Computed values

PBEsol gives β-ZrSi [Cmcm] (remark: doubtful) an average electron speed at the Fermi level of 4.902 10⁵ m/s. LDA gives InSc$_{2}$Zr [Pmmm] an average electron speed at the Fermi level of 2.409 10⁵ m/s. PBEsol predicts that In [P6$_{3}$/mmc] (relaxed from P63/mmc) (remark: doubtful) has an average electron speed at the Fermi level of 10.37 10⁵ m/s. PBEsol predicts that CaLu$_{2}$Ru [P4/mmm] (remark: doubtful) has an average electron speed at the Fermi level of 2.766 10⁵ m/s. HSE03 predicts that AlCu [Pmmm] (constrained to the PtAl lattice) (remark: doubtful) has an average electron speed at the Fermi level of 9.244 10⁵ m/s. r2SCAN predicts that Ca$_{2}$GaSr [P4/mmm] (remark: doubtful) has an average electron speed at the Fermi level of 4.378 10⁵ m/s. optPBE-vdW gives Pd2AuIn [P4/mmm] (remark: doubtful) an average electron speed at the Fermi level of 5.115 10⁵ m/s. PBEsol gives Ca2PtAu [P4/mmm] an average electron speed at the Fermi level of 6.781 10⁵ m/s, a Hill-averaged shear modulus G$_{H}$ of 29.08 GPa, an aggregate Young's modulus Y (VRH) of 76.13 GPa, a C$_{11}$ of 98.55 GPa, a C$_{12}$ of 52.54 GPa and a C$_{13}$ of 50.86 GPa. LDA predicts that Cu$_{3}$Mo [Pmmm] has an average electron speed at the Fermi level of 3.729 10⁵ m/s. r2SCAN gives Al$_{3}$Zr [P4/mmm] (remark: doubtful) an average electron speed at the Fermi level of 4.451 10⁵ m/s and an unscreened plasma frequency along c of 5.872 eV. MS2 gives trigonal BaSi2 [P-3m1] (at 4 GPa) an average electron speed at the Fermi level of 5.858 10⁵ m/s. PBEsol predicts that MoRu [P2$_{1}$/m] (remark: doubtful) has an average electron speed at the Fermi level of 4.379 10⁵ m/s. AM05 predicts that omega-phase Ti (uniaxial strain ε = -1.2% along [1$\bar{1}$00]) has an average electron speed at the Fermi level of 2.255 10⁵ m/s. HSE06 predicts that PtZnAg2 [P-6m2] (on the lattice of PtAuAg2) (remark: doubtful) has an average electron speed at the Fermi level of 10.19 10⁵ m/s. HSE06 predicts that SrCaZnGa [F-43m] (remark: doubtful) has an average electron speed at the Fermi level of 7.459 10⁵ m/s. PBEsol gives GaHf$_{2}$Ti [P4/mmm] (constrained to the TiNb$_{2}$Ga lattice) (remark: doubtful) an average electron speed at the Fermi level of 2.368 10⁵ m/s. MS2 predicts that InPd [P6$_{3}$/mmc] (remark: doubtful) has an average electron speed at the Fermi level of 8.765 10⁵ m/s. HSE06 predicts that MoNi [P2$_{1}$/m] (remark: doubtful) has an average electron speed at the Fermi level of 4.250 10⁵ m/s. BEEF-vdW gives SrPtAuZn [R3m] (on the lattice of SrPtCuZn) (remark: doubtful) an average electron speed at the Fermi level of 7.047 10⁵ m/s. r2SCAN predicts that AuBCa [P$\bar{6}$m2] (remark: doubtful) has an average electron speed at the Fermi level of 5.875 10⁵ m/s and a ρ$_{0λ}$ along c of 19.26 10⁻¹⁶ Ω m². AM05 predicts that NbZn [P2$_{1}$/m] (remark: doubtful) has an average electron speed at the Fermi level of 3.206 10⁵ m/s. HISS predicts that RhTi$_{2}$ [I4/mmm] has an average electron speed at the Fermi level of 5.399 10⁵ m/s. HSE06 gives PtSrZn [P$\bar{6}$m2] (remark: doubtful) an average electron speed at the Fermi level of 6.966 10⁵ m/s. r2SCAN gives AgIn [Cmcm] (remark: doubtful) an average electron speed at the Fermi level of 10.85 10⁵ m/s.